First-principles data

We ran DFT (r2SCAN) on a regular silicon–oxygen bond near the interface of monoclinic HfO₂(001) on amorphous SiO₂ (0.6 Å into the amorphous SiO2 from interface 2, total charge 0, reaction: Si-O + H2 → Si-H + H-O) (remark: one path at one site in one model; the bonds that change differ from those named; not checked against measurements) and found that its Ea,fwd is 3.03 eV, its back-reaction barrier, Eb,rev is 0.88 eV and its energy difference between final and initial states, E_f − Ei is 2.15 eV.
When an O vacancy defect near the interface of an amorphous SiO₂ film with a β-Ga₂O₃(-201) substrate (5.1 Å into the amorphous SiO2 from interface 1, total charge 0, reaction: Si-Si + H2 → Si-H + H-Si) is calculated with DFT (r2SCAN) (remark: one path at one site in one model; the reactants have a lower arrangement; not checked against measurements), the Ea,fwd is 1.74 eV and the energy difference between final and initial states, E_f − Ei is -0.80 eV.
When near-interface oxygen vacancy in a-La₂O₃/a-HfO₂ (0.5 Å into the amorphous La2O3 from interface 1, total charge 0, reaction: the O vacancy + H2 → 2 H on its cations) is calculated with r2SCAN+rVV10 (remark: one path at one site in one model; the start was held apart, and is no minimum; the H2 is bound to the site; a doubtful saddle; no saddle lies above both ends; not checked against measurements), the Ea,fwd is 0.00 eV.
We ran HISS on an O vacancy near the interface of nitrided SiO2 on the polar faces of 4H-SiC (2.3 Å into the amorphous SiO2 from interface 1, the Si face, (0001), of 4H-SiC against nitrided SiO2, total charge 0, reaction: among the atoms of Si-Si + HF, a step that breaks Si-Si and F-H and forms Si-H, Si-H and Si-F) (remark: one path at one site in one model; a more direct path may be much lower; not checked against measurements) and found that its Ea,fwd is 1.59 eV and its back-reaction barrier, Eb,rev is 1.55 eV.
When near-interface oxygen vacancy in a-La₂O₃/a-SiO₂ (1.2 Å into the amorphous SiO2 from interface 1, total charge 0, reaction: Si-Si + H2 → Si-H + H-Si) is calculated with DFT (r2SCAN) (remark: one path at one site in one model; may include a change elsewhere in the stack; not checked against measurements), the Ea,fwd is 2.17 eV, the back-reaction barrier, Eb,rev is 2.56 eV and the energy difference between final and initial states, E_f − Ei is -0.39 eV.
We ran DFT (r2SCAN) on a Si3≡Si• dangling bond near the HfO₂/Si(001) interface (0.7 Å into the Si from interface 2, the lower (001) face of Si against HfO2, total charge -1, reaction: Si-H → H in one of that atom's back bonds) (remark: one path at one site in one model; a carrier stays in the bands, so the reacting atoms have another charge; the same calculation in HSE06 missed its lab check) and found that its Ea,fwd is 1.42 eV, its back-reaction barrier, Eb,rev is 0.55 eV and its energy difference between final and initial states, E_f − Ei is 0.87 eV.
When an ordinary Si-O bond near the interface of Al₂O₃ with 4H-SiC(0001) (0.0 Å into the amorphous Al2O3 from interface 1, the Si face, (0001), of 4H-SiC against Al2O3, total charge 0, reaction: Si-O + H2 → Si-H + H-O) is calculated with HISS (remark: one path at one site in one model; not checked against measurements), the Ea,fwd is 2.49 eV, the back-reaction barrier, Eb,rev is 1.35 eV and the energy difference between final and initial states, E_f − Ei is 1.14 eV.
We ran HISS on a Si dangling bond (backed by two Ge and one O) near the interface of HfO2/SiO2 on Si0.75Ge0.25(001) strained to Si (0.4 Å into the Si0.75Ge0.25 from interface 4, the lower (001) face of Si0.75Ge0.25 against SiO2, total charge 0, reaction: Si-F → bare Si + F in a nearby bond) (remark: one path at one site in one model; the bonds that change differ from those named; not checked against measurements) and found that its Ea,fwd is 2.79 eV, its back-reaction barrier, Eb,rev is 0.74 eV and its energy difference between final and initial states, E_f − Ei is 2.04 eV.
When a normal Si-Si bond in the near-interface region of SiO₂ on (001)-oriented Si (model 2) (1.9 Å into the Si from interface 1, total charge +1, reaction: Si-H-Si → Si-Si + H on a nearby anion) is calculated with DFT (r2SCAN) (remark: one path at one site in one model; not checked against measurements), the Ea,fwd is 1.45 eV.
When regular Si-O bond near the a-Hf₀.₅Zr₀.₅O₂/a-SiO₂ interface (1.5 Å into the amorphous SiO2 from interface 1, total charge 0, reaction: Si-O + H2 → Si-H + H-O) is calculated with r2SCAN+rVV10 (remark: one path at one site in one model; not checked against measurements), the Ea,fwd is 0.75 eV, the back-reaction barrier, Eb,rev is 0.83 eV and the energy difference between final and initial states, E_f − Ei is -0.08 eV.
When a Si3≡Si• dangling bond near the HfSiO₄/Si(001) interface (0.6 Å into the Si from interface 1, the upper (001) face of Si against HfSiO4, total charge 0, reaction: Si-H + H′2 → Si-H′ + HH′) is calculated with HISS (remark: one path at one site in one model; the same calculation in HSE06 missed its lab check), the Ea,fwd is 1.77 eV, the back-reaction barrier, Eb,rev is 1.77 eV and the energy difference between final and initial states, E_f − Ei is 0.00 eV.
We ran DFT (r2SCAN) on a regular As-As bond near the interface of Al2O3 on As-terminated GaAs(001) (1.5 Å into the GaAs from interface 2, the lower As-terminated (001) face of GaAs against Al2O3, total charge 0, reaction: among the atoms of As-As + H2, a step that breaks As-As, As-H, As-H, O-Al and Al-H and forms As-H, As-H and As-H) (remark: one path at one site in one model; a more direct path may be much lower; more than one step, with one saddle converged; not checked against measurements) and found that its Ea,fwd is 0.88 eV and its back-reaction barrier, Eb,rev is 1.21 eV.
When a dangling bond of O3≡Si• type near the SiO₂/Si₀.₅Ge₀.₅(001) interface (Si₀.₅Ge₀.₅ strained to Si) (3.6 Å into the amorphous SiO2 from interface 2, total charge 0, reaction: Si-H → bare Si + H on a nearby anion) is calculated with hybrid DFT (HSE06) (remark: one path at one site in one model; this method missed its lab check), the Ea,fwd is 3.75 eV, the back-reaction barrier, Eb,rev is 1.29 eV and the energy difference between final and initial states, E_f − Ei is 2.46 eV.
We ran hybrid DFT (HSE06) on a Si dangling bond (backed by two Si and one Ge, a model of the Pb1 centre) near the interface of SiO₂ on pseudomorphic Si₀.₇₅Ge₀.₂₅(001) with the in-plane lattice constant of Si (1.0 Å into the Si0.75Ge0.25 from interface 1, total charge 0, reaction: Si-H → H in one of that atom's back bonds) (remark: one path at one site in one model; this method missed its lab check) and found that its Ea,fwd is 1.95 eV, its back-reaction barrier, Eb,rev is 0.06 eV and its energy difference between final and initial states, E_f − Ei is 1.89 eV.
When V_O defect in the interface region of a-SiO₂ on a-InGaZnO₄, interface model 2 (0.5 Å into the amorphous InGaZnO4 from interface 2, total charge 0, reaction: the O vacancy + H2 → 2 H on its cations) is calculated with HISS (remark: one path at one site in one model; not checked against measurements), the Ea,fwd is 1.27 eV, the back-reaction barrier, Eb,rev is 2.24 eV and the energy difference between final and initial states, E_f − Ei is -0.97 eV.
We ran r2SCAN+rVV10 on a regular Hf-O bond near the interface of HfO₂ on Ge(001) (1.8 Å into the amorphous HfO2 from interface 1, the upper (001) face of Ge against HfO2, total charge 0, reaction: among the atoms of Hf-O + H2O, a step that breaks Ge-Ge, O-Hf, O-Hf, Hf-O and O-H and forms Ge-O, Hf-O, Hf-O and O-H) (remark: one path at one site in one model; a more direct path may be much lower; an end point may not be fully relaxed; the path dips below its start; not checked against measurements) and found that its Ea,fwd is 1.56 eV.
When a normal Al-O bond near the interface of a-Al₂O₃ on a MoS₂ monolayer (2.1 Å into the amorphous Al2O3 from interface 1, total charge 0, reaction: Al-O + H2 → Al-H + H-O) is calculated with r2SCAN+rVV10 (remark: one path at one site in one model; may include a change elsewhere in the stack; not checked against measurements), the Ea,fwd is 1.76 eV.
When a normal Al–O bond near the Al₂O₃/InAs interface on the In-terminated (001) face (2.4 Å into the amorphous Al2O3 from interface 1, the upper cation-terminated (001) face of InAs against Al2O3, total charge 0, reaction: among the atoms of Al-O + H2, a step that breaks O-Al, O-Al, Al-O, Al-O, Al-O, Al-O and H-H and forms In-H, Al-O, Al-O, O-Al and O-H) is calculated with HISS (remark: one path at one site in one model; a more direct path may be much lower; an end point may not be fully relaxed; HSE06 and r2SCAN have different tops; not checked against measurements), the Ea,fwd is 0.60 eV and the back-reaction barrier, Eb,rev is 0.46 eV.
We ran hybrid DFT (HSE06) on an N dangling bond (backed by two Si) near the interface of Si3N4 on Si(001) (1.6 Å into the amorphous Si3N4 from interface 1, total charge 0, reaction: N-H → bare N + H in a nearby bond) (remark: one path at one site in one model; the bonds that change differ from those named; not checked against measurements) and found that its Ea,fwd is 2.40 eV.
We ran hybrid DFT (HSE06) on a Ga dangling bond back-bonded to three N atoms near the Al₂O₃/Al₀.₂₅Ga₀.₇₅N(0001) interface (0.9 Å into the Al0.25Ga0.75N from interface 1, the Ga face, (0001), of Al0.25Ga0.75N against Al2O3, total charge 0, reaction: Ga-H + NH3 → Ga-NH2 + H2) (remark: one path at one site in one model; an end point may not be fully relaxed; the path dips below its start; not checked against measurements) and found that its Ea,fwd is 0.71 eV and its energy difference between final and initial states, E_f − Ei is 0.07 eV.
We ran DFT (r2SCAN) on an In DB (neighbors: 2 P, 1 O) near the Al₂O₃/InP(001) interface (In-terminated InP) (0.4 Å into the InP from interface 2, the lower cation-terminated (001) face of InP against Al2O3, total charge 0, reaction: In-H + H′2 → In-H′ + HH′) (remark: one path at one site in one model; not checked against measurements) and found that its Ea,fwd is 0.63 eV.
We ran DFT (r2SCAN) on a Si dangling bond (backed by three Si, a model of the Pb1 centre) near the interface of Si₄O₅N₂ layer on Si(001) (1.0 Å into the Si from interface 2, total charge 0, reaction: Si-F → bare Si + F in a nearby bond) (remark: one path at one site in one model; the bonds that change differ from those named; may include a change elsewhere in the stack; not checked against measurements) and found that its Ea,fwd is 2.41 eV.
When a regular Hf-O bond near the interface of HfO2 on In-terminated InP(001) (3.0 Å into the amorphous HfO2 from interface 1, the upper cation-terminated (001) face of InP against HfO2, total charge 0, reaction: Hf-O + H2 → Hf-H + H-O) is calculated with RPBE (remark: one path at one site in one model; the bonds that change differ from those named; not checked against measurements), the Ea,fwd is 0.53 eV, the back-reaction barrier, Eb,rev is 0.43 eV and the energy difference between final and initial states, E_f − Ei is 0.10 eV.
When a dangling bond on an O atom bonded to two Hf, near the interface between amorphous HfO₂ and 1L WSe₂ (1.5 Å into the amorphous HfO2 from interface 1, total charge 0, reaction: O-H + H′2 → O-H′ + HH′) is calculated with HSE06+D3(BJ) (remark: one path at one site in one model; HSE06 and r2SCAN have different tops; not checked against measurements), the Ea,fwd is 1.98 eV and the back-reaction barrier, Eb,rev is 1.91 eV.